DFT results

At the r²SCAN+SOC level, titanium-site hafnium (3-fold site) in Ti₃ZnC₂ MAX phase (1 of 24 replaced) shows an electronic DOS in a window of about ±0.4 eV centered on the Fermi energy of 0.434 states/eV per atom. At the r²SCAN level, the neutral iron vacancy (next to 4 Fe, 6 Ni and 2 Pd) in Fe₆PdNi₅ (Cmmm) (36-atom supercell) shows an electronic DOS in a window of about ±0.4 eV centered on the Fermi energy of 0.623 states/eV per atom, a degree of spin polarisation around E_F of -57.01 % and a largest single-site spin moment (m_max) of 3.145 μB.